Relaxed structures from a DFT study of the Se vacancy at the perfect screw dislocation in ZnSe (F-43m)

They can include metastable forms and reference structures, such as a clean host or a free molecule. Learned potentials proposed many of the starting structures, and made any amorphous part.

The defect in the dipole's cell (Se287Zn288), relaxed in r2SCAN:
575
Lattice="21.2817 -19.6264 2.0022 20.5827 19.6264 -2.0039 0 0 16.0278" pbc="T T T"
Zn 30.057 10.213 -0.968
Se 13.781 9.359 -0.816
Se 27.737 9.405 -0.777
Zn 13.803 6.901 -0.698
Se 25.43 6.159 -0.576
Se 20.756 9.393 -0.562
Zn 16.101 10.162 -0.645
Zn 23.066 10.229 -0.596
Se 16.095 12.613 -0.636
Zn 25.375 13.511 -0.625
Se 18.457 6.098 -0.525
Zn 20.764 6.939 -0.498
Se 23.06 12.685 -0.537
Zn 18.403 13.443 -0.524
Se 18.384 15.895 -0.373
Zn 18.484 3.644 -0.346
Zn 20.681 16.741 -0.343
Se 20.61 19.19 -0.064
Se 20.966 -0.428 0.047
Zn 33.692 0.302 -0.02
Zn 23.251 0.43 0.021
Zn 40.748 0.394 -0.042
Se 27.837 -0.391 0.115
Zn 16.344 0.352 0.052
Se 14.082 -0.509 0.154
Zn 21.033 -2.876 0.32
Se 5.663 2.918 0.314
Se 25.711 -3.643 0.415
Zn 35.928 3.592 0.449
Zn 14.102 -2.93 0.535
Zn 28.047 -2.86 0.511
Zn 7.933 3.8 0.588
Se 33.621 2.734 0.666
Se 7.965 6.228 0.715
Se 30.396 -6.928 0.798
Zn 11.799 -6.177 0.906
Se 11.796 -3.739 0.933
Zn 31.247 6.935 0.896
Se 32.722 -3.714 1.039
Se 10.293 9.402 0.953
Se 31.231 9.389 1.005
Zn 32.728 -6.154 1.06
Zn 10.311 6.947 1.057
Se 9.466 -6.956 1.158
Se 28.903 6.214 1.21
Zn 12.62 10.189 1.165
Zn 26.566 10.243 1.248
Se 12.679 2.732 1.315
Zn 28.857 3.79 1.312
Se 14.964 6.066 1.343
Se 26.56 12.701 1.346
Zn 7.098 -2.861 1.436
Zn 24.254 6.972 1.431
Se 17.27 9.354 1.376
Se 24.248 9.425 1.392
Zn 19.581 10.188 1.441
Zn 14.922 13.429 1.357
Se 4.769 -3.655 1.549
Zn 35.026 -2.932 1.465
Zn 14.981 3.596 1.525
Se 21.947 6.136 1.51
Zn 17.278 6.896 1.46
Se 19.573 12.644 1.479
Zn 21.882 13.479 1.482
Se 26.594 2.912 1.618
Se 21.854 15.934 1.642
Se 19.677 2.835 1.686
Zn 21.971 3.686 1.681
Se 6.884 -0.382 1.832
Se 35.014 -0.51 1.866
Zn 37.276 0.35 1.95
Zn 2.303 0.431 1.929
Zn 19.793 0.393 2.021
Se 17.516 -0.467 2.076
Se 24.395 -0.397 2.07
Zn 12.79 0.292 2.063
Zn 26.652 0.492 2.056
Se 20.032 -16.792 2.281
Zn 22.321 -15.931 2.268
Se 22.212 -3.684 2.343
Zn 8.989 0.634 2.257
Zn 4.491 3.744 2.332
Se 22.294 -13.484 2.445
Zn 17.563 -2.912 2.358
Zn 24.517 -2.848 2.381
Se 37.131 2.786 2.398
Zn 17.634 -12.729 2.513
Zn 24.594 -12.633 2.506
Zn 19.935 -9.432 2.532
Se 19.928 -6.98 2.507
Zn 22.234 -6.137 2.492
Se 15.271 -3.759 2.531
Se 15.325 -13.573 2.631
Se 17.627 -10.276 2.604
Se 24.591 -10.184 2.56
Se 26.902 -6.896 2.609
Zn 15.282 -6.201 2.633
Se 29.233 -3.631 2.592
Se 9.142 3.008 2.617
Zn 26.902 -9.347 2.684
Zn 32.446 3.635 2.749
Zn 12.975 -9.452 2.809
Zn 29.231 -6.092 2.765
Se 31.718 -0.456 2.791
Se 12.967 -7.006 2.881
Se 32.414 6.091 2.857
Zn 10.648 -2.856 2.964
Zn 31.566 -2.856 3.022
Zn 30.061 10.231 3.045
Se 33.887 -6.988 3.104
Se 11.478 6.097 3.108
Zn 8.301 -6.105 3.2
Se 10.781 -0.456 3.218
Zn 11.526 3.636 3.223
Zn 27.72 7.018 3.237
Se 13.778 9.368 3.207
Se 27.728 9.46 3.247
Se 30.065 3.012 3.298
Zn 13.803 6.907 3.315
Se 8.305 -3.64 3.377
Se 25.419 6.18 3.443
Se 20.764 9.388 3.443
Zn 16.099 10.169 3.364
Zn 23.075 10.222 3.409
Se 16.086 12.623 3.377
Zn 25.383 13.502 3.379
Se 36.189 -3.752 3.486
Se 18.465 6.095 3.481
Zn 20.773 6.933 3.509
Se 23.067 12.678 3.466
Zn 18.396 13.449 3.485
Zn 3.578 -2.857 3.59
Zn 38.485 -2.918 3.642
Se 16.194 2.789 3.58
Zn 25.416 3.737 3.611
Se 18.365 15.902 3.64
Zn 29.894 0.647 3.672
Se 23.135 2.874 3.712
Zn 18.492 3.641 3.663
Zn 20.668 16.743 3.666
Se 38.435 -0.471 3.936
Se 3.456 -0.404 3.904
Zn 5.712 0.494 3.888
Se 20.577 19.191 3.948
Zn 33.714 0.294 3.955
Zn 23.222 0.434 4.038
Zn 40.713 0.389 3.962
Se 20.948 -0.431 4.055
Se 27.807 -0.377 4.124
Zn 16.35 0.353 4.061
Se 14.087 -0.505 4.162
Se 23.492 -16.753 4.25
Zn 18.843 -15.982 4.314
Zn 21.03 -2.879 4.324
Se 5.662 2.918 4.324
Se 18.734 -3.726 4.372
Se 25.699 -3.643 4.423
Zn 35.918 3.594 4.447
Se 18.814 -13.531 4.494
Se 25.766 -13.44 4.511
Zn 21.118 -12.682 4.459
Se 21.109 -10.231 4.532
Se 23.409 -6.934 4.509
Zn 18.756 -6.175 4.508
Zn 14.105 -2.926 4.543
Zn 28.026 -2.853 4.532
Zn 16.457 -9.464 4.622
Zn 23.416 -9.386 4.557
Se 16.451 -7.015 4.626
Zn 25.721 -6.1 4.588
Se 33.615 2.733 4.648
Zn 7.932 3.802 4.596
Zn 14.158 -12.736 4.665
Zn 28.069 -12.599 4.701
Se 28.072 -10.156 4.709
Se 7.966 6.229 4.723
Se 14.142 -10.284 4.784
Se 30.393 -6.931 4.811
Zn 30.404 -9.384 4.923
Zn 11.803 -6.168 4.915
Se 11.799 -3.732 4.941
Zn 31.246 6.942 4.906
Se 10.293 9.407 4.962
Se 31.231 9.394 5.014
Zn 32.724 -6.155 5.083
Se 32.709 -3.715 5.074
Zn 10.313 6.951 5.065
Se 9.469 -6.941 5.167
Se 28.898 6.232 5.224
Zn 12.612 10.217 5.183
Se 12.68 2.733 5.322
Zn 28.845 3.81 5.321
Se 14.968 6.063 5.347
Zn 26.563 10.254 5.285
Zn 7.102 -2.863 5.441
Se 17.275 9.353 5.376
Se 24.248 9.429 5.409
Zn 19.586 10.187 5.442
Se 26.56 12.71 5.363
Zn 14.911 13.439 5.371
Zn 35.009 -2.926 5.484
Zn 14.983 3.593 5.529
Se 21.948 6.135 5.526
Zn 17.281 6.895 5.463
Zn 24.252 6.977 5.459
Se 19.58 12.642 5.478
Zn 21.888 13.477 5.483
Se 4.775 -3.661 5.553
Se 26.586 2.922 5.631
Se 21.861 15.933 5.638
Se 19.681 2.834 5.7
Zn 21.975 3.685 5.709
Se 6.888 -0.384 5.837
Se 34.989 -0.497 5.887
Zn 2.278 0.427 5.939
Zn 19.8 0.392 6.044
Zn 37.259 0.351 5.955
Se 17.521 -0.466 6.089
Se 24.371 -0.398 6.078
Zn 12.791 0.292 6.07
Zn 26.618 0.501 6.071
Se 20.026 -16.794 6.286
Zn 22.317 -15.935 6.274
Se 22.201 -3.687 6.349
Zn 8.992 0.635 6.263
Zn 4.486 3.742 6.339
Zn 17.566 -2.912 6.367
Zn 24.503 -2.848 6.39
Se 37.127 2.789 6.398
Se 22.292 -13.487 6.452
Zn 17.633 -12.73 6.518
Zn 24.592 -12.634 6.513
Zn 19.933 -9.433 6.54
Se 19.925 -6.982 6.514
Zn 22.231 -6.138 6.5
Se 15.274 -3.758 6.538
Se 15.323 -13.571 6.634
Se 17.626 -10.277 6.61
Se 24.589 -10.185 6.568
Se 26.896 -6.897 6.617
Zn 15.283 -6.2 6.641
Se 29.218 -3.626 6.599
Se 9.142 3.009 6.624
Zn 26.901 -9.347 6.692
Zn 32.451 3.628 6.723
Zn 12.977 -9.451 6.815
Zn 29.221 -6.084 6.772
Se 12.968 -7.004 6.889
Se 31.676 -0.46 6.92
Se 32.414 6.087 6.859
Zn 10.65 -2.854 6.974
Se 33.865 -6.951 7.145
Zn 31.554 -2.865 7.06
Se 11.478 6.097 7.115
Zn 30.06 10.222 7.059
Zn 8.303 -6.102 7.213
Se 10.782 -0.454 7.226
Zn 11.527 3.636 7.229
Se 13.785 9.36 7.202
Se 30.073 3.021 7.277
Zn 13.805 6.902 7.317
Zn 27.736 6.984 7.28
Se 27.733 9.436 7.269
Se 8.306 -3.638 7.386
Zn 16.105 10.165 7.365
Zn 23.07 10.228 7.421
Se 16.1 12.618 7.37
Zn 25.379 13.51 7.392
Se 36.16 -3.737 7.514
Se 18.461 6.096 7.487
Se 25.425 6.172 7.464
Zn 20.767 6.937 7.518
Se 20.761 9.391 7.45
Se 23.065 12.684 7.475
Zn 18.408 13.446 7.484
Zn 3.584 -2.859 7.59
Se 16.191 2.787 7.587
Se 18.385 15.899 7.629
Zn 38.464 -2.917 7.658
Zn 29.817 0.675 7.66
Se 23.155 2.872 7.734
Zn 18.487 3.642 7.67
Zn 25.446 3.728 7.656
Zn 20.684 16.741 7.663
Se 3.458 -0.405 7.9
Zn 33.701 0.359 7.933
Zn 5.714 0.495 7.889
Se 20.595 19.19 7.934
Se 38.381 -0.469 7.967
Zn 40.676 0.384 7.98
Se 20.97 -0.427 8.075
Se 27.766 -0.388 8.117
Zn 16.348 0.351 8.068
Zn 23.257 0.431 8.082
Se 14.085 -0.508 8.17
Se 23.485 -16.756 8.258
Zn 18.839 -15.981 8.317
Zn 21.033 -2.875 8.337
Se 5.662 2.918 8.329
Se 18.737 -3.725 8.381
Se 25.679 -3.647 8.426
Zn 35.927 3.604 8.445
Se 18.812 -13.531 8.501
Se 25.765 -13.441 8.518
Zn 21.116 -12.684 8.466
Se 21.107 -10.233 8.54
Se 23.405 -6.937 8.516
Zn 18.756 -6.175 8.517
Zn 16.457 -9.465 8.629
Zn 23.414 -9.388 8.564
Se 16.451 -7.016 8.634
Zn 25.715 -6.1 8.598
Zn 14.105 -2.928 8.551
Zn 28.007 -2.866 8.551
Se 33.622 2.756 8.64
Zn 7.932 3.802 8.602
Zn 14.155 -12.737 8.668
Zn 28.068 -12.596 8.708
Se 28.074 -10.153 8.716
Se 7.966 6.23 8.729
Se 14.141 -10.285 8.79
Se 30.388 -6.919 8.817
Zn 30.406 -9.373 8.93
Zn 11.802 -6.173 8.924
Se 11.799 -3.735 8.949
Zn 31.244 6.916 8.92
Se 10.294 9.408 8.967
Se 31.23 9.372 9.023
Zn 32.689 -6.077 9.124
Zn 10.312 6.952 9.07
Se 9.468 -6.948 9.178
Se 32.628 -3.612 9.172
Zn 12.619 10.2 9.176
Se 12.679 2.731 9.328
Se 28.921 6.144 9.252
Zn 26.56 10.253 9.291
Zn 7.102 -2.861 9.449
Zn 28.944 3.694 9.406
Se 14.967 6.061 9.353
Se 17.274 9.352 9.382
Se 24.243 9.431 9.417
Se 26.558 12.709 9.371
Zn 14.931 13.43 9.364
Zn 34.958 -2.957 9.523
Zn 14.981 3.592 9.536
Se 21.942 6.138 9.532
Zn 17.279 6.895 9.47
Zn 24.246 6.979 9.467
Zn 19.583 10.188 9.45
Se 19.579 12.644 9.485
Zn 21.887 13.481 9.492
Se 4.774 -3.655 9.561
Se 21.862 15.936 9.646
Se 19.676 2.834 9.705
Se 26.635 2.894 9.659
Zn 21.97 3.687 9.712
Se 6.888 -0.383 9.842
Se 34.855 -0.487 9.939
Zn 2.292 0.431 9.934
Zn 37.193 0.349 9.991
Zn 19.795 0.392 10.047
Se 17.518 -0.469 10.095
Se 24.444 -0.388 10.111
Zn 12.789 0.29 10.077
Zn 26.743 0.466 10.174
Se 20.015 -16.797 10.293
Zn 22.31 -15.939 10.281
Zn 8.992 0.634 10.267
Zn 4.488 3.744 10.345
Se 22.208 -3.683 10.36
Zn 17.564 -2.914 10.375
Zn 24.511 -2.838 10.407
Se 37.113 2.788 10.409
Se 22.289 -13.49 10.459
Zn 17.634 -12.728 10.524
Zn 24.59 -12.636 10.52
Zn 19.933 -9.432 10.547
Se 19.926 -6.98 10.522
Zn 22.233 -6.135 10.509
Se 15.272 -3.762 10.546
Se 15.323 -13.567 10.639
Se 17.625 -10.276 10.618
Se 24.59 -10.186 10.574
Se 26.9 -6.895 10.622
Zn 15.28 -6.205 10.648
Se 29.217 -3.611 10.586
Se 9.142 3.008 10.63
Zn 26.901 -9.343 10.698
Zn 32.387 3.573 10.728
Zn 12.972 -9.461 10.823
Zn 29.223 -6.058 10.776
Se 12.966 -7.013 10.896
Se 32.411 6.037 10.868
Zn 10.648 -2.856 10.981
Zn 31.46 -2.379 11.045
Se 33.892 -6.973 11.112
Se 11.478 6.096 11.12
Zn 30.058 10.215 11.062
Zn 8.301 -6.104 11.22
Se 10.78 -0.456 11.233
Se 30.182 2.574 11.224
Zn 11.526 3.635 11.236
Se 13.785 9.358 11.205
Zn 13.804 6.9 11.323
Zn 27.739 6.976 11.259
Se 27.732 9.426 11.267
Se 8.305 -3.64 11.393
Zn 16.104 10.164 11.371
Zn 23.066 10.23 11.428
Se 16.099 12.616 11.378
Zn 25.376 13.511 11.399
Se 36.207 -3.748 11.489
Zn 30.569 -0.124 11.53
Se 18.458 6.096 11.495
Se 25.423 6.168 11.461
Zn 20.764 6.938 11.524
Se 20.757 9.393 11.458
Se 23.062 12.685 11.483
Zn 18.406 13.446 11.492
Zn 3.584 -2.855 11.599
Zn 38.504 -2.915 11.649
Se 16.189 2.786 11.594
Zn 25.44 3.72 11.635
Se 18.388 15.9 11.638
Se 23.148 2.871 11.732
Zn 18.485 3.642 11.676
Zn 20.686 16.745 11.673
Se 38.431 -0.467 11.933
Se 3.459 -0.402 11.904
Zn 5.716 0.496 11.895
Se 20.6 19.195 11.938
Zn 40.715 0.393 11.962
Se 20.963 -0.429 12.075
Se 28.035 -0.363 12.138
Zn 16.345 0.35 12.074
Zn 23.246 0.427 12.064
Zn 34.112 0.451 12.07
Se 14.083 -0.51 12.176
Se 23.487 -16.754 12.262
Zn 18.837 -15.988 12.327
Zn 21.032 -2.878 12.343
Se 5.663 2.919 12.335
Se 18.735 -3.727 12.389
Se 25.691 -3.65 12.438
Se 18.809 -13.537 12.508
Se 25.766 -13.439 12.524
Zn 21.114 -12.686 12.472
Se 21.107 -10.235 12.546
Se 23.409 -6.937 12.523
Zn 18.753 -6.178 12.524
Zn 27.995 -2.804 12.509
Zn 35.945 3.614 12.47
Zn 16.45 -9.472 12.636
Zn 23.414 -9.388 12.57
Se 16.448 -7.022 12.641
Zn 25.721 -6.101 12.601
Zn 14.103 -2.931 12.558
Zn 7.933 3.802 12.609
Zn 14.145 -12.758 12.676
Zn 28.069 -12.594 12.714
Se 28.077 -10.15 12.721
Se 33.625 2.761 12.661
Se 7.966 6.23 12.736
Se 14.135 -10.302 12.798
Se 30.4 -6.912 12.814
Zn 30.409 -9.365 12.934
Zn 11.8 -6.177 12.93
Zn 31.234 6.9 12.904
Se 11.797 -3.739 12.955
Se 32.717 -3.644 12.996
Se 10.293 9.406 12.971
Se 31.226 9.359 13.025
Zn 32.72 -6.087 13.061
Zn 10.312 6.951 13.076
Se 9.466 -6.954 13.183
Zn 28.97 3.591 13.189
Se 28.929 6.073 13.191
Zn 12.617 10.203 13.176
Se 12.678 2.73 13.335
Zn 26.559 10.25 13.288
Se 14.965 6.061 13.361
Se 17.271 9.353 13.391
Se 24.242 9.429 13.421
Se 26.556 12.706 13.375
Zn 14.925 13.418 13.376
Zn 35.016 -2.961 13.493
Zn 7.1 -2.861 13.456
Zn 14.98 3.592 13.543
Se 21.94 6.138 13.536
Zn 17.277 6.896 13.477
Zn 24.245 6.976 13.462
Zn 19.58 10.189 13.459
Se 19.575 12.645 13.495
Zn 21.883 13.482 13.501
Se 4.772 -3.654 13.569
Se 26.64 2.877 13.62
Se 19.673 2.835 13.71
Zn 21.967 3.687 13.709
Se 21.859 15.938 13.657
Se 6.887 -0.383 13.849
Zn 2.297 0.432 13.941
Se 35.101 -0.543 13.984
Zn 19.793 0.392 14.049
Zn 26.719 0.441 14.021
Zn 37.348 0.353 14.002
Se 17.516 -0.468 14.101
Se 24.432 -0.401 14.086
Zn 12.787 0.289 14.083
Se 20.023 -16.793 14.3
Zn 22.316 -15.934 14.287
Zn 8.991 0.634 14.274
Se 22.209 -3.685 14.367
Zn 17.563 -2.914 14.381
Zn 24.514 -2.848 14.406
Se 37.137 2.788 14.421
Zn 4.49 3.744 14.351
Se 22.291 -13.486 14.465
Zn 17.638 -12.727 14.533
Zn 24.593 -12.633 14.526
Se 19.927 -6.98 14.528
Zn 22.234 -6.137 14.513
Se 17.625 -10.276 14.625
Se 24.592 -10.184 14.58
Zn 19.934 -9.432 14.553
Se 26.906 -6.894 14.629
Se 15.271 -3.764 14.552
Se 29.24 -3.619 14.588
Se 9.142 3.008 14.636
Se 15.325 -13.563 14.653
Zn 26.904 -9.344 14.704
Zn 15.278 -6.207 14.654
Se 31.752 -0.445 14.726
Zn 12.968 -9.468 14.827
Zn 29.233 -6.072 14.78
Zn 32.432 3.627 14.814
Se 12.964 -7.018 14.902
Se 32.418 6.081 14.874
Zn 10.646 -2.857 14.986
Zn 31.588 -2.857 15.005
Se 33.885 -6.971 15.101
Se 11.477 6.095 15.127
Zn 8.299 -6.106 15.224
Se 10.779 -0.457 15.239
Zn 11.526 3.635 15.243
Zn 27.75 6.944 15.211
Se 30.069 2.986 15.311
Se 8.303 -3.641 15.4
Se 36.206 -3.766 15.502
Zn 3.582 -2.854 15.608
Se 16.188 2.789 15.602
Zn 25.449 3.712 15.602
Zn 38.499 -2.924 15.66
Zn 29.921 0.619 15.651
Se 23.153 2.871 15.726
Se 3.459 -0.401 15.914
Zn 5.716 0.495 15.904
Se 38.48 -0.479 15.976
Se 23.489 -16.752 16.269
Zn 18.848 -15.976 16.338
Se 18.737 -3.725 16.394
Se 18.816 -13.528 16.516
Se 25.766 -13.44 16.531
Zn 21.12 -12.68 16.48
Se 23.413 -6.933 16.529
Zn 18.756 -6.175 16.53
Se 21.11 -10.23 16.552
Zn 16.456 -9.465 16.644
Zn 23.418 -9.385 16.576
Se 16.451 -7.016 16.648
Zn 25.725 -6.098 16.607
Zn 14.158 -12.737 16.692
Zn 28.069 -12.598 16.721
Se 28.073 -10.156 16.729
Se 14.141 -10.286 16.806
Zn 30.406 -9.381 16.942
